Simulation summary

formula; system; theory; remark; E_ads for reactive adsorption from the gas phase (negative if exothermic) [eV]
MoO2Cl2 adsorbed on a bare amorphous InGaZnO4 slab; coverage 0.86 per nm², reacted: split into MoO2Cl (on Ga and O) and Cl (on Zn), 1 Mo-Cl bond opened; HSE06-D3//r2SCAN+rVV10; "not checked against measurements; one small patch, and a learned potential made the glass; other products may be lower"; -3.51
adsorbed Si2Cl6 on a hydroxylated wurtzite ZnO(10-10) slab with 3.0 terminal OH, 3.0 bridging OH and 3.0 H2O per square nanometre; coverage 0.75 per nm², reacted: split into Si2Cl5 (on O) and Cl (unbound), 1 Si-Cl bond opened; ωB97M-V//r2SCAN+rVV10; "not checked against measurements; other products may be lower"; -2.11
SiH4 on unpassivated, bare W(110); coverage 0.88 per nm², reacted: split into SiH3 (on W) and H (on W), 1 Si-H bond opened; rev-vdW-DF2; "the same calculation in r2SCAN+rVV10 missed its lab check; other products may be lower"; -3.06
HfCl4 adsorbed on bare Si(111), with adatoms and rest atoms (2×2); coverage 0.65 per nm², reacted: split into HfCl3 (on Si) and Cl (on Si), 1 Hf-Cl bond opened; r2SCAN+rVV10; "this method missed its lab check; other products may be lower"; -1.53
WOCl4 adsorbed on bare Ge(100), with buckled dimers (p(2×2)); coverage 0.78 per nm², reacted: split into WOCl3 (on Ge) and Cl (on Ge), 1 W-Cl bond opened; HSE06-D3//r2SCAN+rVV10; "the same calculation in r2SCAN+rVV10 missed its lab check; other products may be lower"; -2.93
atomic F adsorbed on GaN(0001), with three Cl for every four top Ga atoms; coverage 0.95 per nm², reacted: on 1 Ga, Cl came loose from the slab, and in the surface 5 Ga-Cl bonds opened and 3 Ga-Cl bonds formed; RPBE-D3//r2SCAN+rVV10; "not checked against measurements; the slab has an unscreened polarization field; other products may be lower"; -2.58
F2 on unpassivated, bare Pt(111); coverage 0.94 per nm², reacted: split into 2 × F (on Pt), 1 F-F bond opened; vdW-DF2; the same calculation in r2SCAN+rVV10 missed its lab check; -3.98
atomic F adsorbed on chlorinated α-Al2O3(0001), with 5.1 terminal Cl and 5.1 bridging OH per nm²; coverage 0.73 per nm², reacted: on 1 Al, Cl came loose from the slab, and in the surface 1 Al-Cl bond opened; ωB97M-V//r2SCAN+rVV10; "not checked against measurements; other products may be lower"; -2.09
H2Se on unpassivated, bare Co(0001); coverage 1.19 per nm², reacted: split into Se (on Co) and 2 × H (on Co), 2 Se-H bonds opened; RPBE; "the same calculation in r2SCAN+rVV10 missed its lab check; other products may be lower"; -2.55
SiBr4 adsorbed on Ru(0001)-(2×2)-O with 0.25 ML O in hcp hollows; coverage 0.99 per nm², reacted: split into SiBr2 (on O and Ru) and 2 × Br (on Ru), 2 Br-Si bonds opened; rev-vdW-DF2; "not checked against measurements; other products may be lower"; -3.69
CH2 on unpassivated, bare Ir(111); coverage 0.98 per nm², reacted: split into CH (on Ir) and H (on Ir), 1 C-H bond opened; vdW-DF2; "the same calculation in r2SCAN+rVV10 missed its lab check; other products may be lower"; -4.10
HfCl4 on the clean rutile TiO2(110) surface; coverage 0.87 per nm², reacted: split into HfCl3 (on O and Ti) and Cl (on Ti), 1 Hf-Cl bond opened; RPBE-D3//r2SCAN+rVV10; "not checked against measurements; depends on the slab's thickness; other products may be lower"; -2.30
hydroxylated bixbyite In2O3(111) (3.4 bridging OH per nm²) with adsorbed AlCl3; coverage 0.56 per nm², reacted: split into AlCl2 (on O) and Cl (on In), 1 Al-Cl bond opened; ωB97M-V//r2SCAN+rVV10; "not checked against measurements; counts from the monomer, though the vapour can be largely dimers; other products may be lower"; -3.81
AlMe2(OiPr) adsorbed on bare Ta(110); coverage 0.81 per nm², reacted: split into AlC5H12O (on Ta) and H (on Ta), 1 C-H bond opened; rev-vdW-DF2; "the same calculation in r2SCAN+rVV10 missed its lab check; counts from the monomer, though the vapour can be largely dimers; other products may be lower"; -3.80
H2O adsorbed on bare Nb(110); coverage 0.81 per nm², reacted: split into OH (on Nb) and H (on Nb), 1 O-H bond opened; rev-vdW-DF2; "the same calculation in r2SCAN+rVV10 missed its lab check; other products may be lower"; -2.91
CF3COOH adsorbed on amorphous HfO2 with 6.7 OH per nm²; coverage 0.84 per nm², reacted: split into C2O2F3 (on Hf) and H (on O), 1 O-H bond opened; ωB97M-V//r2SCAN+rVV10; "not checked against measurements; one small patch, and a learned potential made the glass; other products may be lower"; -1.76